Computed values

[PET-OMat-S (machine-learned potential)] cubic perovskite barium ruthenium trioxide [Pm-3m, cubic], under an applied pressure of 12 GPa: bulk modulus = 197 GPa
[PET-OMat-S (machine-learned potential)] monoclinic Al4 Cu2 Rh1 [C2/m, monoclinic]: bulk modulus = 114 GPa
[DFT (PBEsol)] tetragonal Co1 Fe1 Ga1 [I4mm, tetragonal]: bulk modulus = 169 GPa
[DFT (PBEsol)] Nb [Pm-3n]: bulk modulus = 177 GPa; vs lab value: Nb (Im-3m): bulk modulus = 170.2 GPa (300 K)
[r2SCAN meta-GGA] hexagonal Pt1 Si1 Ti1 [P-62m, hexagonal]: bulk modulus = 203 GPa
[SevenNet-l3i5 (machine-learned potential)] LaY2Co4Sn2 [C2/m]: bulk modulus = 84 GPa
[HSE12s] tetragonal Ir3 Mg4 Pd3 Ta2 [P4/mmm, tetragonal]: bulk modulus = 134 GPa
[PET-OMat-S (machine-learned potential)] W4CoP [P4/mcc]: bulk modulus = 278 GPa
[PET-OMat-S (machine-learned potential)] CoRu2Ni [P4/mmm]: bulk modulus = 238 GPa
[DFT (PBEsol)] Sr2Pd3ZnGa4 [P-4m2]: bulk modulus = 83 GPa
[SevenNet-0 (machine-learned potential)] CoRuAl6 [R3m]: bulk modulus = 85 GPa
[SevenNet-0 (machine-learned potential)] monoclinic Co3 Nb2 Ru7 [Pm, monoclinic]: bulk modulus = 256 GPa
[PET-OMAD-S (machine-learned potential)] orthorhombic As1 La2 Sb1 [Imma, orthorhombic]: bulk modulus = 63 GPa
[DFT (PBEsol)] rock-salt zirconium monosulfide [Fm-3m, cubic]: bulk modulus = 149 GPa
[r2SCAN meta-GGA] orthorhombic Mo1 Ta2 Ti1 [Immm, orthorhombic]: bulk modulus = 187 GPa
[PET-OMat-S+D3(BJ) (machine-learned potential)] cubic Li1 Pt1 V1 Zn1 [F-43m, cubic]: bulk modulus = 168 GPa
[DFT (PBEsol)] TiB12 [Fm-3m]: bulk modulus = 232 GPa
[GFN1-xTB (tight binding)] trigonal Al6 As1 N1 P4 [P3m1, trigonal]: bulk modulus = 71 GPa
[PET-OMat-S (machine-learned potential)] monoclinic Na2 Sc1 Te4 Y1 [P2/m, monoclinic]: bulk modulus = 31 GPa
[DFT (PBEsol)] tetragonal Cd1 Hf1 Mg2 [P4/mmm, tetragonal]: bulk modulus = 71 GPa
[DFT (PBEsol)] tetragonal Ir1 Si2 V5 [P-4m2, tetragonal]: bulk modulus = 235 GPa
[SevenNet-0 (machine-learned potential)] cubic Cu1 In1 Sb1 [F-43m, cubic]: bulk modulus = 59 GPa
[DFT (PBEsol)] tetragonal Cs1 P1 Sr1 [P4/nmm, tetragonal]: bulk modulus = 21 GPa
[HSE06 hybrid DFT] trigonal Al1 Co2 Ga2 [P-3m1, trigonal], at the lattice parameters of Co2AlSi2: bulk modulus = 248 GPa
[r2SCAN meta-GGA] tetragonal Ba2 Cl2 Fe2 O1 Se2 [I4/mmm, tetragonal]: bulk modulus = 58 GPa
[MACE-MPA-0 (machine-learned potential)] cubic Co1 Mg1 Mn1 Pt1 [F-43m, cubic]: bulk modulus = 146 GPa
[r2SCAN meta-GGA] rhombohedral Lu1 Na1 Te2 [R-3m, rhombohedral]: bulk modulus = 34 GPa
[r2SCAN meta-GGA] tetragonal Au5 Mn1 Sb1 [P4/mmm, tetragonal]: bulk modulus = 110 GPa
[PET-OMAD-S (machine-learned potential)] Hf2Sn2C3O [R-3m], at 15 GPa: bulk modulus = 236 GPa
[DFT (PBEsol)] cubic Er1 Ni1 Sb1 [F-43m, cubic], at the lattice parameters of ErNiBi: bulk modulus = 68 GPa
[MACE-MPA-0 (machine-learned potential)] orthorhombic Nb3 Si2 Zr1 [Fmm2, orthorhombic]: bulk modulus = 195 GPa
[PET-OMat-S (machine-learned potential)] trigonal Be1 Hg5 S3 Se3 [P3m1, trigonal]: bulk modulus = 48 GPa